Simulation summary

| formula | case | theory | remark | result |
|---|---|---|---|---|
| SrTiO3 (perovskite, 4 f.u. cell, 1 Ba in place of Sr) | (001) film at -2% biaxial strain, space group Cmm2 | DFT-PBEsol | not checked against measurements; for one orientation of the dopants | lowest Γ-point optical phonon frequency (20-atom cell, no LO-TO splitting) 58 cm⁻¹; highest optical phonon frequency at q = 0 (20-atom cell, no non-analytical correction) 837 cm⁻¹ |
| perovskite SrHfO3 with 1 Ca for Hf and 1 O vacancy in 8 formula units | lowest arrangement found, stress-free, space group P1 | DFT-PBEsol | not checked against measurements | lowest Γ-point optical phonon frequency (39-atom cell, no LO-TO splitting) 41 cm⁻¹; highest optical phonon frequency at q = 0 (39-atom cell, no non-analytical correction) 811 cm⁻¹ |
| rock-salt phase of BaO | stress-free, space group Fm-3m | DFT-PBEsol | not checked against measurements | lowest Γ-point optical phonon frequency (16-atom cell, no LO-TO splitting) 58 cm⁻¹; highest optical phonon frequency at q = 0 (16-atom cell, no non-analytical correction) 379 cm⁻¹ |
| TiO2:Si (rutile, 1 Si_Ti in 8 f.u.) | epitaxial (101) film fully strained on IrO2, P-1 phase | DFT-PBEsol | not checked against measurements | lowest Γ-point optical phonon frequency (24-atom cell, no LO-TO splitting) 71 cm⁻¹; highest optical phonon frequency at q = 0 (24-atom cell, no non-analytical correction) 814 cm⁻¹ |
| SrTiO3 crystallized in a perovskite lattice | P1 phase, (111) film, biaxial strain of -0.5% | DFT-PBEsol | not checked against measurements; its symmetry isn't settled | lowest Γ-point optical phonon frequency (20-atom cell, no LO-TO splitting) 28 cm⁻¹; highest optical phonon frequency at q = 0 (20-atom cell, no non-analytical correction) 826 cm⁻¹ |
| layered Ruddlesden-Popper perovskite Ba3Hf2O7 | (001)-oriented film under 0% biaxial strain, space group I4/mmm | DFT-PBEsol | not checked against measurements | lowest Γ-point optical phonon frequency (24-atom cell, no LO-TO splitting) 34 cm⁻¹; highest optical phonon frequency at q = 0 (24-atom cell, no non-analytical correction) 805 cm⁻¹ |
| (La + P)-doped rutile TiO2 (8-f.u. cell, Ti sites substituted with 1 La and 1 P) | most stable configuration found, fully relaxed cell, P1 symmetry | DFT-PBEsol | not checked against measurements; the rutile cell is partly reconstructed | lowest Γ-point optical phonon frequency (24-atom cell, no LO-TO splitting) 73 cm⁻¹; highest optical phonon frequency at q = 0 (24-atom cell, no non-analytical correction) 1096 cm⁻¹ |
| NaTaO3 crystallized in a perovskite lattice | (001) thin film, +3% in-plane biaxial strain, Cc symmetry | DFT-PBEsol | not checked against measurements | lowest Γ-point optical phonon frequency (20-atom cell, no LO-TO splitting) 45 cm⁻¹; highest optical phonon frequency at q = 0 (20-atom cell, no non-analytical correction) 919 cm⁻¹ |